DFT results

compound & symmetry & system & method & result & experiment \\
\hline
MnTe & Cmc21 & +2.4% uniaxial strain along [100], other dimensions held & DFT (PBEsol) & Γ-point frequency of the computational cell's topmost phonon branch 193.5 1/cm; largest local magnetic moment (spin contribution) 4.168 μ_B & unstrained MnTe (NiAs type, P63/mmc): ordered moment = 5 μB (for Mn) \\
LaYV2O8 & I-4m2, tetragonal & - & AM05 & Γ-point frequency of the computational cell's topmost phonon branch 889.8 1/cm & - \\